formula & system & functional & remark & thermochemical threshold energy at 0 K [eV] \\
\hline
O⁺ fragment ion production via e⁻ + NiOF → NiF + O⁺ + 2e⁻ in the gas phase & - & CCSD(T)//ωB97X-D3(BJ) & not checked against measurements; some of this molecule's thresholds have a large triples correction & 17.67 \\
gas-phase dissociative electron attachment e⁻ + Ag(MeCp) → Ag + MeCp⁻ & - & ωB97M-V//ωB97X-D3(BJ) & not checked against measurements & -0.17 \\
Br⁺ fragment ion production via e⁻ + CrBr$_{4}$ → CrBr$_{3}$ + Br⁺ + 2e⁻ in the gas phase & - & CCSD(T)//ωB97X-D3(BJ) & not checked against measurements; some of this molecule's thresholds have a large triples correction & 13.71 \\
the gas-phase dissociative ionization e⁻ + CuHCl → CuCl⁺ + H + 2 e⁻ & - & r2SCAN-D4//ωB97X-D3(BJ) & not checked against measurements & 11.54 \\
gas-phase dissociative electron attachment e⁻ + Ge(OMe)2 → Ge(OMe)⁻ + OCH3 & - & B2GP-PLYP-D3(BJ)//ωB97X-D3(BJ) & not checked against measurements & 3.39 \\
I⁺ fragment ion production via e⁻ + SnBrI$_{2}$ → SnBrI + I⁺ + 2e⁻ in the gas phase & - & ωB97M-V//ωB97X-D3(BJ) & not checked against measurements & 11.21 \\
F⁻ production by DEA to gas-phase BF(NH$_{3}$) with B(NH$_{3}$) as the neutral fragment & - & PBE0-D3(BJ)//ωB97X-D3(BJ) & not checked against measurements & 3.79 \\
gas-phase dissociative ionization e⁻ + Hf(NMe2)3(OMe) → Hf(NMe2)3⁺ + OCH3 + 2 e⁻ & - & ωB97M-V//ωB97X-D3(BJ) & not checked against measurements & 10.53 \\
gas-phase dissociative ionization e⁻ + ZrCl3(NHtBu) → ZrCl2(NHtBu)⁺ (rearranged) + Cl + 2 e⁻ & - & r2SCAN-D4//ωB97X-D3(BJ) & not checked against measurements & 11.58 \\
gas-phase ion-pair formation e⁻ + AlH(iPr) → Al(iPr)⁺ + H⁻ + e⁻ & - & ωB97M-V//ωB97X-D3(BJ) & not checked against measurements & 8.26 \\
gas-phase dissociative ionization e⁻ + Ge(OH)(dmap) → Ge(OH)⁺ + dmap + 2 e⁻ & dmap: 1-dimethylamino-2-propoxo & r2SCAN-D4//ωB97X-D3(BJ) & not checked against measurements & 11.11 \\
dissociative electron attachment to gas-phase As(SiH$_{3}$)$_{3}$ producing As(SiH$_{3}$)$_{2}$⁻ and SiH$_{3}$ & - & CCSD(T)//ωB97X-D3(BJ) & not checked against measurements & 0.63 \\
F⁻ production by DEA to gas-phase GeF$_{3}$ with GeF$_{2}$ as the neutral fragment & - & r2SCAN-D4//ωB97X-D3(BJ) & not checked against measurements & -0.23 \\
the gas-phase dissociative ionization e⁻ + LaO(OH) → La(OH) + O⁺ + 2 e⁻ & - & ωB97M-V//ωB97X-D3(BJ) & not checked against measurements & 20.90 \\
AlH$_{2}$⁻ formation from gaseous AlH$_{2}$(PH$_{3}$) by electron-induced dipolar dissociation with loss of PH$_{3}$⁺ & - & r2SCAN-D4//ωB97X-D3(BJ) & not checked against measurements & 9.44 \\
the gas-phase ion-pair formation e⁻ + GaMe2(NC4H8) → GaMe2⁻ + NC4H8⁺ (rearranged) + e⁻ & ligand: pyrrolidino & ωB97M-V//ωB97X-D3(BJ) & not checked against measurements & 7.56 \\
H⁺ fragment ion production via e⁻ + HCOF → FCO + H⁺ + 2e⁻ in the gas phase & - & CCSD(T)//ωB97X-D3(BJ) & not checked against measurements & 17.90 \\
O-atom loss on electron ionization of gaseous SOF$_{4}$ (products: SF$_{4}$⁺ + O + 2 e⁻) & - & B2GP-PLYP-D3(BJ)//ωB97X-D3(BJ) & not checked against measurements & 15.28 \\
I⁻ production by DEA to gas-phase CHClI with CHCl as the neutral fragment & - & r2SCAN-D4//ωB97X-D3(BJ) & not checked against measurements; a ground state's spin is unsure & -0.49 \\
Os–Br bond cleavage on electron attachment to gas-phase OsBr giving Br⁻ and neutral Os & - & B2GP-PLYP-D3(BJ)//ωB97X-D3(BJ) & not checked against measurements; includes a large, rough spin-orbit shift & -0.21 \\
gas-phase dissociative electron attachment e⁻ + ZrCp(OH)2 → Zr(OH)2 + Cp⁻ & - & ωB97M-V//ωB97X-D3(BJ) & not checked against measurements; a ground state's spin is unsure & 2.88 \\
dissociative electron attachment to gas-phase NiCl$_{2}$(C$_{2}$H$_{4}$) producing NiCl$_{2}$⁻ and C$_{2}$H$_{4}$ & - & CCSD(T)//ωB97X-D3(BJ) & not checked against measurements & -2.40 \\
the gas-phase dissociative electron attachment e⁻ + SnF2Cl2 → SnFCl2 + F⁻ & - & r2SCAN-D4//ωB97X-D3(BJ) & not checked against measurements & 1.23 \\
gas-phase dissociative ionization e⁻ + WF6(NMe3) → WF6 + NMe3⁺ + 2 e⁻ & - & B2GP-PLYP-D3(BJ)//ωB97X-D3(BJ) & not checked against measurements & 8.22 \\
gas-phase dissociative ionization e⁻ + 4-ClC6H4NH2 → C6H6N⁺ (SMILES Nc1cc[c]cc1) + Cl + 2 e⁻ & parent molecule: 4-chloroaniline & CCSD(T)//ωB97X-D3(BJ) & - & 11.85 \\
I-atom loss on electron ionization of gaseous MoCl$_{3}$I (products: MoCl$_{3}$⁺ + I + 2 e⁻) & - & B2GP-PLYP-D3(BJ)//ωB97X-D3(BJ) & not checked against measurements & 11.22 \\
AlH⁺ + OH⁻ channel in the electron-impact ion-pair dissociation of gas-phase AlH(OH) & - & r2SCAN-D4//ωB97X-D3(BJ) & not checked against measurements & 10.65 \\
dissociative electron capture by gaseous BiF$_{3}$ to give BiF$_{2}$⁻ and atomic fluorine & - & ωB97M-V//ωB97X-D3(BJ) & not checked against measurements; a ground state's spin is unsure & 2.61 \\
H-atom loss on electron ionization of gaseous SiHCl (products: SiCl⁺ + H + 2 e⁻) & - & r2SCAN-D4//ωB97X-D3(BJ) & not checked against measurements & 10.44 \\
dissociative electron capture by gaseous YHCl$_{2}$ to give YHCl⁻ and atomic chlorine & - & CCSD(T)//ωB97X-D3(BJ) & not checked against measurements & 4.04 \\
the gas-phase dissociative ionization e⁻ + Rh(allyl)(CO)2 → Rh(CO)2 + allyl⁺ + 2 e⁻ & - & r2SCAN-D4//ωB97X-D3(BJ) & not checked against measurements & 11.47 \\
gas-phase dissociative electron attachment e⁻ + Rh(acac) → Rh + acac⁻ & acac: acetylacetonato & PBE0-D3(BJ)//ωB97X-D3(BJ) & not checked against measurements; a ground state's spin is unsure; an atom's spin-orbit lowering may be too small & 0.53 \\